Zn₃Se₂Te (I4̄m2) / DFT-LDA / calculated band gap: 0.77 eV
GdLa₂O₃, thin (101̄0)-oriented layer, about 9 Å thick, orientation given in the ordered crystal's axes, with lutetium in place of the outermost lanthanum / hybrid DFT (HSE06) / calculated band gap: 0.00 eV
La₂Pd₆In (P3̄m1), (101̄1) surface plane, t_film = 15.5 Å / DFT (r2SCAN) / calculated band gap: 0.00 eV
RbAlPH (P6₃mc) / hybrid DFT (HSE06) / calculated band gap: 2.97 eV
WPt₂Ni₂ (C2/m) / HSEsol / calculated band gap: 0.00 eV
TaMo₂C, thin (112̄0)-oriented layer, about 8 Å thick, orientation given in the ordered crystal's axes, with chromium in place of the outermost molybdenum / DFT (PBEsol) / calculated band gap: 0.00 eV
Cd₃SSeTe (Imm2) / DFT (PBEsol) (remark: doubtful: it relaxed to a cell whose proportions differ from the given one's by over 8%) / calculated band gap: 0.44 eV
PdAuSb₂, thin (101̄0)-oriented layer, ca. 15 Å thick, outermost antimony exchanged for arsenic / hybrid DFT (HSE06) / calculated band gap: 0.00 eV
Ir₄CuAlGa₂ (Amm2) / hybrid DFT (HSE06) / calculated band gap: 0.00 eV
Ti₅Ru₃, thin (110)-oriented layer, ca. 9 Å thick, outermost ruthenium exchanged for manganese / HISS / calculated band gap: 0.00 eV
Sr₄Zn₂SbP₃ (Cm) / hybrid DFT (HSE06) / calculated band gap: 1.20 eV
MgRh₅Zn₄ (P4/mmm), (110) surface plane, t_film = 4.2 Å / hybrid DFT (HSE06) / calculated band gap: 0.00 eV
Y4Rh2Au, (10-11) film, about 12 Å thick (on the ordered crystal's own axes) / DFT (PBEsol) / calculated band gap: 0.00 eV
CaMg5Pt6 (Cmmm), (010) surface, 6.4 Å film / hybrid DFT (HSE06) / calculated band gap: 0.00 eV
Nb₃TiC₂Ge₂ (P3m1) / hybrid DFT (HSE06) / calculated band gap: 0.00 eV
VB (Pnma), (001) surface plane, t_film = 8.5 Å / DFT-LDA / calculated band gap: 0.00 eV [measured: bulk VB (Cmcm): band gap 0 eV (metallic, no gap)]
TaSn (P2₁3), (001) surface plane, t_film = 13.5 Å / hybrid DFT (HSE06) / calculated band gap: 0.00 eV
Ba2ZnSn (Fm-3m), (110) surface, 8.7 Å film / DFT (r2SCAN) / calculated band gap: 0.00 eV
Ir₂YO₆ (P3̄1m) / r²SCAN+rVV10 (remark: doubtful: the gap is so narrow that the bands may be crossed or inverted) / calculated band gap: 0.02 eV
BeZnS₂ (Cm) / evGW0@r²SCAN / calculated band gap: 4.26 eV
Zn₅S₂Te₃ (I4̄m2), (100) surface plane, t_film = 4.1 Å / HSE12s / calculated band gap: 2.62 eV
CaScSe2 (R-3m), (10-10) surface, 4.5 Å film / DFT (PBEsol) / calculated band gap: 0.00 eV
MgGaAlO4 (Imma) / BLYP / calculated band gap: 4.14 eV
Fe₅Pt₄Pd (P4/mmm), (110) surface plane, t_film = 7.6 Å / hybrid DFT (HSE06) / calculated band gap: 0.00 eV
CdHg3S2TeSe (Amm2) / hybrid DFT (HSE06) / calculated band gap: 0.18 eV
half-Heusler TiIrAs (F4̄3m), (110) surface plane, t_film = 6.2 Å / HISS+SOC / calculated band gap: 0.37 eV
CuPtSb (F4̄3m) / hybrid DFT (HSE06) / calculated band gap: 0.00 eV
Li₄BaAs₂ (R3̄m), (101̄1) surface plane, t_film = 11.4 Å / GW (G0W0@PBEsol) / calculated band gap: 1.96 eV
Ba₂CP₂Br₂ (C2/m) / hybrid DFT (HSE06) / calculated band gap: 2.41 eV
InAlO₃, thin (100)-oriented layer, about 10 Å thick, orientation given in the ordered crystal's axes, with sulfur in place of the outermost oxygen / HISS / calculated band gap: 3.36 eV
NaAg₂AsO₄ (I4̄2m), (100) surface plane, t_film = 4.9 Å / r²SCAN+D3(BJ)-ATM / calculated band gap: 1.36 eV
InAl8 (I4/mmm), (100) surface, 8.8 Å film / hybrid DFT (HSE06) / calculated band gap: 0.00 eV